DFT results

Mo(PhMe)2 adsorbed on Mo(110) by detailed balance with unit sticking on r²SCAN+rVV10//rev-vdW-DF2 (remark: the same calculation in rev-vdW-DF2 missed its lab check on binding energies) => log10 k_des(200 °C) in s⁻¹ -8.0, log10 k_des(300 °C) in s⁻¹ -3.6, log10 k_des(400 °C) in s⁻¹ -0.6
cyclo[C(CHCH3)CHCHCHCH] adsorbed on Ru(10-11) by detailed balance with unit sticking on rev-vdW-DF2 (remark: this method missed its lab check on binding energies) => log10 k_des(200 °C) in s⁻¹ -23.4, log10 k_des(300 °C) in s⁻¹ -16.0, log10 k_des(400 °C) in s⁻¹ -10.8
AlBr2Cl adsorbed on Al-terminated γ-TiAl(110) by detailed balance with unit sticking on rev-vdW-DF2 (remark: this method missed its lab check on binding energies) => log10 k_des(200 °C) in s⁻¹ -4.4, log10 k_des(300 °C) in s⁻¹ -0.7, log10 k_des(400 °C) in s⁻¹ 1.9
BHBr2 adsorbed on W(110) by detailed balance with unit sticking on r²SCAN+rVV10//rev-vdW-DF2 (remark: the same calculation in rev-vdW-DF2 missed its lab check on binding energies; some starts fell apart, so it may be short-lived) => log10 k_des(200 °C) in s⁻¹ -16.0, log10 k_des(300 °C) in s⁻¹ -10.3, log10 k_des(400 °C) in s⁻¹ -6.3
CoH(PF3)4 adsorbed on Co(0001) by detailed balance with unit sticking on rev-vdW-DF2 (remark: this method missed its lab check on binding energies) => log10 k_des(200 °C) in s⁻¹ 12.2, log10 k_des(300 °C) in s⁻¹ 13.1, log10 k_des(400 °C) in s⁻¹ 13.7
HCHO adsorbed on Al-terminated θ-CuAl2(001) by detailed balance with unit sticking on RPBE//rev-vdW-DF2 (remark: the same calculation in rev-vdW-DF2 missed its lab check on binding energies) => log10 k_des(200 °C) in s⁻¹ -1.7, log10 k_des(300 °C) in s⁻¹ 1.6, log10 k_des(400 °C) in s⁻¹ 3.9
CH3CH2CH3 adsorbed on Cu(111) by detailed balance with unit sticking on optB88-vdW//rev-vdW-DF2 (remark: the same calculation in rev-vdW-DF2 missed its lab check on binding energies) => log10 k_des(200 °C) in s⁻¹ 11.2, log10 k_des(300 °C) in s⁻¹ 11.7, log10 k_des(400 °C) in s⁻¹ 12.1
surface-bound MoF₅ on silicon-terminated Mo₅Si₃(110) by detailed balance with unit sticking on rev-vdW-DF2 (remark: this method missed its lab check on binding energies; some starts fell apart, so it may be short-lived) => log10 k_des(200 °C) in s⁻¹ -7.8, log10 k_des(300 °C) in s⁻¹ -3.1, log10 k_des(400 °C) in s⁻¹ 0.1
AlH2Cp adsorbed on Al/Ni-terminated NiAl(110) by detailed balance with unit sticking on optB88-vdW//rev-vdW-DF2 (remark: the same calculation in rev-vdW-DF2 missed its lab check on binding energies; some starts fell apart, so it may be short-lived) => log10 k_des(200 °C) in s⁻¹ -3.2, log10 k_des(300 °C) in s⁻¹ 0.3, log10 k_des(400 °C) in s⁻¹ 2.7
surface-bound CH₃OH on silicon-terminated NbSi₂(10-12) by detailed balance with unit sticking on rev-vdW-DF2 (remark: this method missed its lab check on binding energies) => log10 k_des(200 °C) in s⁻¹ 10.4, log10 k_des(300 °C) in s⁻¹ 11.3, log10 k_des(400 °C) in s⁻¹ 12.0
surface-bound CH₃ on (210)-oriented HfSi (silicon termination, axial lengths b < c < a) by detailed balance with unit sticking on r²SCAN+rVV10//rev-vdW-DF2 (remark: the same calculation in rev-vdW-DF2 missed its lab check on binding energies) => log10 k_des(200 °C) in s⁻¹ -1.8, log10 k_des(300 °C) in s⁻¹ 1.4, log10 k_des(400 °C) in s⁻¹ 3.6
AlF adsorbed on Al/Ir-terminated IrAl(110) by detailed balance with unit sticking on optB88-vdW//rev-vdW-DF2 (remark: the same calculation in rev-vdW-DF2 missed its lab check on binding energies) => log10 k_des(200 °C) in s⁻¹ -16.2, log10 k_des(300 °C) in s⁻¹ -10.6, log10 k_des(400 °C) in s⁻¹ -6.8
surface-bound SiH₂I₂ on (210)-oriented TiSi (silicon termination, axial lengths b < c < a) by detailed balance with unit sticking on rev-vdW-DF2 (remark: this method missed its lab check on binding energies; some starts fell apart, so it may be short-lived) => log10 k_des(200 °C) in s⁻¹ -4.6, log10 k_des(300 °C) in s⁻¹ -0.9, log10 k_des(400 °C) in s⁻¹ 1.7
CpH on the Hf/N-terminated HfN(100) surface by detailed balance with unit sticking on rev-vdW-DF2 (remark: this method missed its lab check on binding energies; the program warned about an electronic state) => log10 k_des(200 °C) in s⁻¹ -0.3, log10 k_des(300 °C) in s⁻¹ 2.8, log10 k_des(400 °C) in s⁻¹ 5.0
CH₂CCHCCH(ads) on PtSi(011) (b < a < c setting) with outermost Si layer by detailed balance with unit sticking on RPBE//rev-vdW-DF2 (remark: the same calculation in rev-vdW-DF2 missed its lab check on binding energies) => log10 k_des(200 °C) in s⁻¹ -6.2, log10 k_des(300 °C) in s⁻¹ -1.9, log10 k_des(400 °C) in s⁻¹ 1.1
HCl adsorbed on Si-terminated C49-TiSi2(021) (axes a < c < b) by detailed balance with unit sticking on rev-vdW-DF2 (remark: this method missed its lab check on binding energies) => log10 k_des(200 °C) in s⁻¹ 11.9, log10 k_des(300 °C) in s⁻¹ 12.2, log10 k_des(400 °C) in s⁻¹ 12.4